Computed values

We ran LAK on r2SCAN geometries on hexagonal GaN (P63mc) with Zn substituting for 6.25% of the Ga atoms (2.7×10²¹ cm⁻³) (periodic dopants in charge state q = 0, undoped lattice parameters from r2SCAN, w/o SOC) (remark: not checked against measurements) and found that its total moment μ$_{tot}$ per dopant is 0.43 μB, its Zn local moment is 0.04 μB and its contribution of Zn's neighbours to the magnetic moment is 0.26 μB.
When a Cl atom (bonded to Hf, and to Mo of the surface) of intact adsorbed HfCl4 on Mo(110), with half a layer of O in threefold hollows (2×1) (coverage 0.89 per nm²) is calculated with r2SCAN on r2SCAN+rVV10 geometries (remark: at best metastable, as a reacted form is lower), the Bader charge on Cl in the ground state is -0.62 e, the net Bader charge of the core-ionized chlorine atom, core-hole charge included is -0.03 e and the adsorbate Bader electron gain in the core-hole state (overstates charge transfer) is 0.44.
We ran rev-vdW-DF2 on an ordered monolayer of the alcohol C4H10O (R-OH → RO* + H*, R = butyl, H* on a surface anion) on pristine Cu$_2$O(111) (molecules packed at 4.84 per nm², 3 to a cell) (remark: not checked against measurements; a non-stoichiometric surface may be more stable; not every molecule is bonded to the surface; protons moved, so the layer isn't quite the equation's product; includes a rearrangement of the surface) and found that its reaction energy per molecule relative to the uncoated surface and gas-phase molecules (negative = favorable) is -1.28 eV and its monolayer formation energy per unit area from the uncoated surface and the gas (negative if favourable) is -6.2 eV/nm².
We ran scalar-relativistic CCSD(T) on an isolated pair of neutral C and Sr atoms (lowest electronic state found, relative to the separate atoms) (remark: not checked against measurements) and found that its interatomic potential energy U(r) at r = 1.5 Å is 3.876 eV, its interatomic potential energy U(r) at r = 1.6 Å is 2.289 eV, its interatomic potential energy U(r) at r = 1.8 Å is 0.606 eV and its interatomic potential energy U(r) at r = 2 Å is -0.866 eV.
We ran LAK on r2SCAN geometries on an In atom (bonded to 5 O at 2.07 to 2.20 Å) in non-crystalline In–Ga–Zn oxide with [In]:[Ga]:[Zn] = 5:1:6 (quenched, defect-free, sample ID 2) (remark: such values missed their lab check, which had only other elements; a learned potential made the glass) and found that its ¹¹⁵In quadrupolar coupling constant C_Q is 207 MHz.
We ran PBEsol ΔSCF on r2SCAN+rVV10 geometries on a B atom (bonded to 3 Cl, and to O of the surface) of intact adsorbed BCl3 on amorphous InGaZnO4 with 6.9 OH per nm² (coverage 0.86 per nm²) (remark: its lab check passed, but had no case like this; one small patch, and a learned potential made the glass; the surface is metastable, as it has a lower form; a bond of the surface opens) and found that its B 1s BE (vs. E$_{vac}$ of the adsorbate-free surface, one-point calibration to experiment) is 197.45 eV.
When an isolated pair of neutral As and Ag atoms (lowest electronic state found, classical scattering by the repulsive part of the potential, Ag striking As at rest, by laboratory energy) is calculated with scalar-relativistic r2SCAN (remark: not checked against measurements), the nuclear stopping cross section per target atom at a projectile energy of 244 eV is 526 eV Å², the nuclear stopping cross section per target atom at a projectile energy of 732 eV is 1030 eV Å², the nuclear stopping cross section per target atom at a projectile energy of 2440 eV is 1890 eV Å² and the nuclear stopping cross section per target atom at a projectile energy of 7319 eV is 2980 eV Å².
We ran DFT (r2SCAN) on ordered Sc-for-Al substitution (1 per 6 Al sites) in AlN (aluminum nitride) (P6$_3$mc) (wurtzite phase, neutral Al$_5$ScN$_6$ cell with P31m symmetry, under uniaxial tensile stress in the [0001] direction) and found that its bond distance r_Al–N (bond with the largest elongation, ε$_{tensile}$ = 0%) is 1.899 Å, its bond distance r_Al–N (bond with the largest elongation, ε$_{tensile}$ = 1%) is 1.907 Å, its bond distance r_Al–N (bond with the largest elongation, ε$_{tensile}$ = 2.5%) is 1.922 Å, its bond distance r_Al–N (bond with the largest elongation, ε$_{tensile}$ = 5%) is 1.953 Å, its bond distance r_Al–N (bond with the largest elongation, ε$_{tensile}$ = 7.5%) is 1.991 Å and its bond distance r_Al–N (bond with the largest elongation, ε$_{tensile}$ = 10%) is 2.039 Å.